1. benzotriazole adsorbed on Si(100)-(2×1), with one Cl on each dimer atom, undissociated, 0.85 molecules/nm²: r2SCAN+rVV10 shortest nonbonded distance from adsorbate C to surface Cl 3.38 Å
2. InGaZnO₄ in the amorphous phase, O atom (bonded to 2 In and 1 Ga; 3.49 Å from the defect) at an O vacancy holding one H (charge -1; as H on metal; the missing O was bonded to 3 In and 1 Ga; nearest metals In at 1.6 Å, In at 1.8 Å, In at 2.2 Å, Zn at 3.5 Å and Ga at 3.6 Å): LAK on r2SCAN geometries (remark: such values missed their lab check; a learned potential made the glass; metals trap two of the electrons, and in HSE06 such forms are almost never as stable as charge +1) quadrupole coupling C_Q of ¹⁷O 4.74 MHz